Simulation summary

formula & space group & system & theory & remark & result \\
\hline
BaPdGa & P213 & (110) surface, 9.6 Å film & HSE06 & doubtful: it includes the strain energy of another functional's geometry & surface energy 0.63 J/m2 \\
LuLaO2 & R-3m & (11-20) surface, 5.1 Å film & WC & doubtful: it includes the strain energy of another functional's geometry & surface energy 1.77 J/m2 \\
A15 niobium-germanium & - & Sc_{Nb}, 16.7% Sc substitution & PBEsol+SOC & - & density of states within about 0.4 eV of the Fermi level 1.118 states/eV per atom \\
cubic Pb2TiNbO6 & Fm-3m, No. 225 & Al_{Pb}, 1/8 substitution & HISS & - & density of states within about 0.4 eV of the Fermi level 0.179 states/eV per atom \\
orthorhombic LaPdSiGe & Amm2, No. 38 & - & PET-OMat-S (machine-learned potential) & - & transverse speed of sound in a polycrystal 2.475 km/s; elastic Debye temperature 300.1 K \\
La2Au2Ga & P4/mbm & Sr substituting for La, 1 in 12 & r2SCAN & - & lattice constant a 8.034 Å; lattice constant c 4.010 Å; mean distance from the doped site to its 10 nearest neighbours 3.345 Å; change in volume per atom 0.229 % \\
wolframite-type gallium tantalate & - & (001) facet, slab thickness = 5.0 Å & PBEsol & - & electron affinity 4.17 eV \\
orthorhombic YLuCl3F3 & Fmm2, No. 42 & - & r2SCAN & - & density 3.339 g/cm³; mean distance to the nearest neighbour 2.306 Å; lattice constant a 8.518 Å; lattice constant b 10.46 Å; lattice constant c 9.541 Å; mean distance from F to its 2 nearest neighbours 2.150 Å \\
hexagonal scandium polonide & P63/mmc, No. 194 & - & r2SCAN+D3(BJ) & - & density of states within about 0.2 eV of the Fermi level 0.899 states/eV per atom \\
trigonal MgY2Rh3 & P-3m1, No. 164 & Pd_{Rh} (next to 4 Mg and 4 Y), 1/18 substitution & r2SCAN+SOC & - & density of states within about 0.4 eV of the Fermi level 0.331 states/eV per atom \\
triclinic Ag2PdSnF8 & P-1, No. 2 & (110) facet, slab thickness = 11.2 Å & vdW-DF2 & - & ionization potential 7.04 eV \\
hexagonal Ti2TlC & P63/mmc, No. 194 & N_{C}, 1/8 substitution & HSE06 & - & density of states within about 0.4 eV of the Fermi level 0.243 states/eV per atom \\
tetragonal Ga2Al4P3Sb3 & P-4m2, No. 115 & neutral v_{Al} (site 1 of 2), vs. pure elements, 24 atoms/cell & r2SCAN & - & formation energy 3.29 eV \\
cubic VRu3 & Pm-3m, No. 221 & (111) facet, slab thickness = 6.5 Å & PBEsol & - & work function 4.94 eV \\
MoCo3Ni4 & I4/mmm & - & EAM (force field) & - & elastic constant C44 108.6 GPa; Poisson's ratio (Hill average) 0.361; longitudinal speed of sound in a polycrystal 4.983 km/s; transverse speed of sound in a polycrystal 2.321 km/s; elastic Debye temperature 345.0 K \\
orthorhombic Sc2Co2Zn & Immm, No. 71 & - & vdW-DF2 & - & density of states within about 0.2 eV of the Fermi level 0.754 states/eV per atom \\
MgCuP & P-62m & (10-10) surface, 21.7 Å film & HSE06 & doubtful: it includes the strain energy of another functional's geometry & surface energy 1.08 J/m2 \\
L12 VCo3 & - & - & optB86b-vdW & - & density of states within about 0.4 eV of the Fermi level 1.013 states/eV per atom \\
tetragonal CeRh2Si2 & I4/mmm, No. 139 & Ir_{Rh}, 1/10 substitution & PBEsol & - & lattice constant a 4.041 Å; lattice constant c 10.03 Å; mean distance from the doped site to its 4 nearest neighbours 2.400 Å; change in volume per atom 0.119 % \\
orthorhombic NiSiSe & Pca21, No. 29 & (010) facet, slab thickness = 11.4 Å & LDA & doubtful: it includes the strain energy of another functional's geometry & surface energy 0.90 J/m2 \\
monoclinic BaZrGeO5 & C2/c, No. 15 & Bi_{Ge}, 1/4 substitution & r2SCAN & - & substitution energy 3.75 eV \\
rhombohedral AgAl6 & R-3m, No. 166 & (11-20) facet, slab thickness = 5.7 Å & r2SCAN & doubtful & density of states within about 0.2 eV of the Fermi level 0.430 states/eV per atom \\
orthorhombic lead tetraborate & Pmn21, No. 31 & In_{Pb}, 1/4 substitution & LDA & - & net spin moment of the cell 0.991 μB; largest spin moment on one atom 0.444 μB \\
trigonal LaAu2AgAl2 & P-3m1, No. 164 & (11-20) facet, slab thickness = 11.0 Å & HISS & - & density of states within about 0.2 eV of the Fermi level 0.391 states/eV per atom \\